Computed values

r2SCAN predicts that IrPdScY (F-43m, cubic) has a per-atom electron population of the occupied Y(4d) states of 2.2, an EF-referenced center of mass of the occupied Y 4d partial DOS of -2.97 eV, a per-atom electron population of the occupied Sc(3d) states of 1.7, an EF-referenced center of mass of the occupied Sc 3d partial DOS of -2.59 eV, a per-atom electron population of the occupied Ir(5d) states of 8.1 and an EF-referenced center of mass of the occupied Ir 5d partial DOS of -2.75 eV. r2SCAN predicts that La8RuZn2 (C2/m, monoclinic) has a per-atom electron population of the occupied La(5d) states of 2.4, an EF-referenced center of mass of the occupied La 5d partial DOS of -1.18 eV, a per-atom electron population of the occupied La(4f) states of 0.1, an EF-referenced center of mass of the occupied La 4f partial DOS of -1.02 eV, a per-atom electron population of the occupied Ru(4d) states of 7.3 and an EF-referenced center of mass of the occupied Ru 4d partial DOS of -2.09 eV. r2SCAN predicts that BaCoOS (Cmcm, orthorhombic) has a per-atom electron population of the occupied Ba(5p) states of 5.9, a centre of gravity of the occupied Ba 5p states with respect to the top of the valence band of -12.64 eV, a per-atom electron population of the occupied Co(3d) states of 7.4, a centre of gravity of the occupied Co 3d states with respect to the top of the valence band of -2.47 eV, a per-atom electron population of the occupied O(2p) states of 5.2 and a centre of gravity of the occupied O 2p states with respect to the top of the valence band of -3.71 eV. r2SCAN gives AsBeH (Pmc2_1, orthorhombic) a per-atom electron population of the occupied As(4s) states of 1.4, a centre of gravity of the occupied As 4s states with respect to the top of the valence band of -11.18 eV, a per-atom electron population of the occupied As(4p) states of 3.3, a centre of gravity of the occupied As 4p states with respect to the top of the valence band of -3.28 eV, a per-atom electron population of the occupied H(1s) states of 1.0 and a centre of gravity of the occupied H 1s states with respect to the top of the valence band of -5.47 eV. r2SCAN gives As2BaCu3 (C2/m, monoclinic) a per-atom electron population of the occupied Ba(5p) states of 6.0, an EF-referenced center of mass of the occupied Ba 5p partial DOS of -13.67 eV, a per-atom electron population of the occupied Cu(3d) states of 9.8, an EF-referenced center of mass of the occupied Cu 3d partial DOS of -2.95 eV, a per-atom electron population of the occupied As(4s) states of 1.7 and an EF-referenced center of mass of the occupied As 4s partial DOS of -11.03 eV. r²SCAN+U gives Sr3NiRh2O9 (P-3m1) a per-atom electron population of the occupied Ni(3d) states of 8.1, an EF-referenced center of mass of the occupied Ni 3d partial DOS of -3.59 eV, a per-atom electron population of the occupied Rh(4d) states of 6.7, an EF-referenced center of mass of the occupied Rh 4d partial DOS of -4.70 eV, a per-atom electron population of the occupied O(2p) states of 5.0 and an EF-referenced center of mass of the occupied O 2p partial DOS of -3.15 eV. r2SCAN predicts that Ba3O9SrTe2 (P-3m1, trigonal) has a per-atom electron population of the occupied O(2p) states of 5.1 and an EF-referenced center of mass of the occupied O 2p partial DOS of -4.36 eV. r2SCAN gives BFeMo (Pnma, orthorhombic) a per-atom electron population of the occupied Mo(4d) states of 5.2, an EF-referenced center of mass of the occupied Mo 4d partial DOS of -3.39 eV, a per-atom electron population of the occupied Fe(3d) states of 6.7, an EF-referenced center of mass of the occupied Fe 3d partial DOS of -3.03 eV, a per-atom electron population of the occupied B(2p) states of 2.7 and an EF-referenced center of mass of the occupied B 2p partial DOS of -4.24 eV. r2SCAN gives silver hexafluorogermanate (P2_1/c, monoclinic) a per-atom electron population of the occupied Ag(4d) states of 10, a centre of gravity of the occupied Ag 4d states with respect to the top of the valence band of -0.51 eV, a per-atom electron population of the occupied Ge(4s) states of 0.5, a centre of gravity of the occupied Ge 4s states with respect to the top of the valence band of -8.60 eV, a per-atom electron population of the occupied Ge(4p) states of 0.7 and a centre of gravity of the occupied Ge 4p states with respect to the top of the valence band of -5.90 eV. r2SCAN predicts that N3Sc2Zr2 (C2/m, monoclinic) has a per-atom electron population of the occupied Sc(3d) states of 1.6, an EF-referenced center of mass of the occupied Sc 3d partial DOS of -2.94 eV, a per-atom electron population of the occupied Zr(4d) states of 2.6, an EF-referenced center of mass of the occupied Zr 4d partial DOS of -2.86 eV, a per-atom electron population of the occupied N(2p) states of 4.2 and an EF-referenced center of mass of the occupied N 2p partial DOS of -4.45 eV. r2SCAN gives ScNiPtZn (F-43m) a per-atom electron population of the occupied Zn(3d) states of 10 and an EF-referenced center of mass of the occupied Zn 3d partial DOS of -7.31 eV. r2SCAN gives Cu8HfIn3 (R3m, rhombohedral) a per-atom electron population of the occupied Hf(5d) states of 3.2, an EF-referenced center of mass of the occupied Hf 5d partial DOS of -3.07 eV, a per-atom electron population of the occupied Cu(3d) states of 9.7, an EF-referenced center of mass of the occupied Cu 3d partial DOS of -3.46 eV, a per-atom electron population of the occupied In(5s) states of 1.2 and an EF-referenced center of mass of the occupied In 5s partial DOS of -6.35 eV.